Calculated properties

Crystal  Space group  Case  Theory  Remark  Result
Sr2HfRuO6  I4/m  -  PBEsol  -  mean atomic volume 13 Å3/atom
ordered Ge0.625Sn0.375  P3m1  under uniaxial strain of -2.4% in the [0001] direction  PET-OMat-S (machine-learned potential)  -  mean atomic volume 28 Å3/atom
ordered Hf0.75Ti0.25N  R-3m  biaxially strained by +2.4% in the (10-10) plane  PET-MAD-S 1.6 (machine-learned potential)  -  mean atomic volume 11 Å3/atom
SrCa3F8  Pm-3m  -  GW (G0W0 from PBE)  -  calculated lowest direct bandgap 10.48 eV
SmFeSn  Pnma  -  PBE  -  mean atomic volume 22 Å3/atom
Mo2Ta2TiSe10  P3m1  -  RPBE  -  N(E) within ~0.4 eV of E_F 0.475 states/eV per atom
WMo3O12  -  sheet, -2% biaxial strain in its plane  HSE06@PBE  doubtful  conduction band minimum below the vacuum level 6.8 eV
PdPtSe2S2  -  2D sheet, uniaxial strain of +2.25% parallel to the shortest primitive vector, no Poisson relaxation  SCAN  -  conduction band minimum below the vacuum level 4.2 eV
AlBN2  P3m1  +2.25% shear strain between [1-100] and [11-20]  GW (G0W0 from PBE)  -  calculated lowest direct bandgap 6.441 eV
Ba2ScTaO6  Amm2  -  PBE  doubtful  hole eff. mass (directional harmonic avg.) 1.633 mₑ
Sr3MnVO7  Amm2  -  PBE+U  -  net magnetization 0.3 μB/atom
Ru3Cu3Al2  R-3m  -  SevenNet-l3i5 (machine-learned potential)  -  G_Hill 27.77 GPa; isotropic Young's modulus in the Voigt–Reuss–Hill (VRH) scheme 78.84 GPa; c11 257.4 GPa; c12 140.7 GPa; c13 102.1 GPa; c33 266.5 GPa
ordered Cd0.5Zn0.5O  P-4m2  -  PBEsol+SOC  -  mean atomic volume 14 Å3/atom
Tl3NbSe4  I-43m  -2% biaxial strain in the (110) plane  SevenNet-0 (machine-learned potential)  -  mean atomic volume 32 Å3/atom
ordered KCl0.75Br0.25  Pmmm  biaxially strained by +1.2% in the (010) plane  PET-MAD-S 1.6 (machine-learned potential)  -  elastic strain energy 0.849 meV per atom; average in-plane stress (tensile positive) 0.404 GPa
stannous selenide  -  2D sheet  HSE06@PBE  -  conduction band minimum below the vacuum level 3.2 eV